With PBE, we obtain for Fe3C2 (I4/mmm, tetragonal) a formation enthalpy of 0.32 eV/atom.
With r2SCAN, we obtain for a neutral S vacancy in MgHgS2 (P-4m2) (32-atom cell) a computed maximum gap around the Fermi energy of 1.912 eV and a computed HOMO-LUMO gap of 1.912 eV.
Calculations on ZrSi2N4 (P21/m) with PBE yield a ρ of 3.824 g/cm^3, an average nearest-neighbour interatomic distance of 1.790 angstrom, a cell parameter a of 7.968 angstrom, a b of 3.073 angstrom, a lattice constant c of 7.995 angstrom and a conventional unit cell angle β of 115.5 degrees.
Experiment gives Fe (Im-3m) a Young's modulus of 210 GPa (99% Fe). Experiment gives Fe (bcc, Im-3m) a shear modulus of 83 GPa. Calculations on Fe (iron) (Fm-3m, cubic) with PBEsol (remark: doubtful) yield a D(E) averaged from about 0.4 eV below to about 0.4 eV above EF of 1.647 states/eV per atom, a Voigt–Reuss–Hill shear modulus of 183.7 GPa, a Hill-averaged Young's modulus of 462.6 GPa, an elastic constant C11 of 463.0 GPa, an elastic constant C12 of 249.1 GPa and an elastic constant C44 of 263.8 GPa.